tetragonal Fe4RuTi5 in P4/mmm, no. 123 by DFT (LDA) → average DOS within approximately ±0.2 eV of the Fermi level 0.366 states/eV per atom
WHfO4, (100) film, film thickness ca. 10 Å, Miller indices {110} in the underlying tetragonal lattice, S substitution at the outermost O positions by MGGAC → average DOS within approximately ±0.2 eV of the Fermi level 0.464 states/eV per atom
Fe3CoPt4 in P4/mmm, (110) surface, 3.8 Å film by hybrid DFT (HSE06) (remark: doubtful: the cells may be in different spin or electronic states, so their differences needn't come from the stated change) → average DOS within approximately ±0.2 eV of the Fermi level 0.295 states/eV per atom, spin polarization around the Fermi energy -30.77 %, largest single-site spin moment (m_max) 3.657 μB
tetragonal GaZnAu2Sr in I-4m2, no. 119, (100) facet, 6.4 Å slab by DFT (PBEsol) (remark: doubtful) → average DOS within approximately ±0.2 eV of the Fermi level 0.446 states/eV per atom
AuCo2Sc4, (0001) film, ≈14-Å-thick layer with the outermost Sc substituted by Y, indices in the ordered crystal's lattice basis by hybrid DFT (HSE06) → average DOS within approximately ±0.2 eV of the Fermi level 0.453 states/eV per atom
orthorhombic Ga2IrO6 in Pnnm, no. 58, (100) facet, 9.0 Å slab by DFT (r2SCAN) → average DOS within approximately ±0.2 eV of the Fermi level 0.525 states/eV per atom
tetragonal ordered Mg0.5Cd0.5S0.5Se0.5 in P4/mmm, no. 123, (110) facet, 8.2 Å slab by PBEsol+D3(BJ) → average DOS within approximately ±0.2 eV of the Fermi level 0.053 states/eV per atom
Al3IrLa, (100) film, with a thickness of about 9 Å by rev-vdW-DF2 (remark: doubtful) → average DOS within approximately ±0.2 eV of the Fermi level 0.622 states/eV per atom
monoclinic V3CaO8 in C2/m, no. 12, (110) facet, 14.0 Å slab by DFT (PBEsol) → average DOS within approximately ±0.2 eV of the Fermi level 0.295 states/eV per atom, spin polarization around the Fermi energy 97.32 %, largest single-site spin moment (m_max) 0.544 μB
Y3Cu4Zn2 in C2/m, (110) surface, 15.5 Å film by HISS → average DOS within approximately ±0.2 eV of the Fermi level 0.614 states/eV per atom
Ca2Pt2In in C2/c, (010) surface, 5.6 Å film by HISS → average DOS within approximately ±0.2 eV of the Fermi level 0.364 states/eV per atom
TiNb2Si2 in P4/mbm by DFT (PBEsol) → average DOS within approximately ±0.2 eV of the Fermi level 0.284 states/eV per atom, Hill-averaged shear modulus GH 132.1 GPa, polycrystalline Young's modulus (Hill) 322.8 GPa, c11 366.0 GPa, c12 102.1 GPa, c13 120.5 GPa
Au2Sn3 in P63/mmc by DFT (r2SCAN) → average DOS within approximately ±0.2 eV of the Fermi level 0.415 states/eV per atom
monoclinic FeTlSe2 in C2/m, no. 12 by OFR2 (remark: not the ground state; doubtful) → average DOS within approximately ±0.2 eV of the Fermi level 0.633 states/eV per atom
MgAgCu2, (100) film, about 10 Å thick ({110} on the underlying tetragonal axes), with Pd for the outermost Ag by hybrid DFT (HSE06) (remark: doubtful) → average DOS within approximately ±0.2 eV of the Fermi level 0.271 states/eV per atom
RuCoCu2Al5 in Imm2, (010) surface, 6.2 Å film by DFT (r2SCAN) → average DOS within approximately ±0.2 eV of the Fermi level 0.572 states/eV per atom, spin polarization around the Fermi energy -12.18 %, largest single-site spin moment (m_max) 1.575 μB